HSE06 run on wurtzite aluminum nitride in #186, S_N–Zr_Al pair, charge -1, spin 1/2, about C1 symmetry, nucleus: Al with 4 N at 1.82 to 1.91 Å, 3.12 Å from the atom with the most spin (remark: the ground state is unsure) finished: quadrupole coupling constant CQ(²⁷Al) = -5.49 MHz, quadrupole asymmetry parameter = 0.49, spin density integrated over the atom's Voronoi cell = 0.004 electrons, l = 0 projected spin population in the atom's PAW sphere = 0.001 electrons, p-orbital spin population in the atom's PAW sphere = 0.001 electrons, Nd↑ − Nd↓ in the atom's PAW sphere = 0.001 electrons
HSE06 run on alpha-Al2O3 in R-3c, Y on Al's site next to interstitial O, charge +1, spin 1/2, about C1 symmetry, nucleus: Al with 6 O at 1.77 to 1.96 Å, 1.79 Å from the atom with the most spin finished: quadrupole coupling constant CQ(²⁷Al) = -9.47 MHz, quadrupole asymmetry parameter = 0.28, spin density integrated over the atom's Voronoi cell = -0.004 electrons, l = 0 projected spin population in the atom's PAW sphere = -0.002 electrons, p-orbital spin population in the atom's PAW sphere = -0.003 electrons